First-principles data

compound & case & theory & remark & initial-state O 1s core-level shift (CLS) from the mean O binding energy in the defect-free film [eV] & initial-state contribution to the O 1s binding energy shift, referenced to the same atom with no defect present [eV] \\
\hline
am-InGaZnO4 & O atom (bonded to 2 In and 1 Ga; 3.80 Å from the defect) at an O vacancy (charge 0; the missing O was bonded to 2 In and 1 Zn; nearest metals In at 1.7 Å, In at 2.0 Å, Zn at 2.6 Å, Ga at 3.4 Å and Ga at 3.7 Å) & r²SCAN & not checked against measurements; a learned potential made the glass; with the core hole its sign may differ & -0.52 & -0.02 \\